First-principles data

crystal, space group, system, theory, remark, result
ordered Hf0.5Zr0.5O2, Pc, "La_Hf-La_Zr, an ordered alloy", r2SCAN, -, "pairing energy ((La_Hf-La_Zr)× formed from La_Hf× + La_Zr×, positive means attraction) 0.33 eV; pairing energy ((La_Hf-La_Zr)′′ formed from La_Hf′ + La_Zr′, positive means attraction) -0.06 eV"
Ga2GeSe, I-42d, Mg on Ga's site, DD-RSH-CAM, further charges may be stable, (0/-) charge transition level above the VBM 0.51 eV; (0/-) charge transition level below the CBM 0.83 eV